With GGA-PBEsol, we obtain for α-In2Se3-type monolayer In2SeTe2 (Se-In-Te-In-Te, bottom to top) (relaxed from a polar seed structure with metal-anion tetrahedra below and octahedra above) (remark: not checked against measurements; rough, as the gap is nearly or fully closed; another form is lower than the polar one) a vertical distance between the topmost and bottommost atoms of 7.20 angstrom, a Δz of the middle anion above the metals' average of 0.464 angstrom, an out-of-plane polarization P_2D (positive upward) of -5.82 pC/m and a ΔV (vacuum above minus vacuum below) of -0.657 V.